{"formula": "ThMn12-type YFe12", "sg": "I4/mmm", "xc": "DFT-r2SCAN", "on-site magnetic moment m_Y [Bohr magnetons]": -0.39}
{"formula": "CrPoO2", "sg": "R-3m, No. 166", "xc": "r2SCAN+U", "on-site magnetic moment m_Cr [Bohr magnetons]": 2.59}
{"formula": "Li2CeSbS4", "sg": "Imma", "xc": "DFT-r2SCAN", "on-site magnetic moment m_Ce [Bohr magnetons]": 0.99}
{"formula": "Mn3Pd4Sn", "sg": "I4/mmm", "xc": "DFT-r2SCAN", "on-site magnetic moment m_Sn [Bohr magnetons]": -0.04}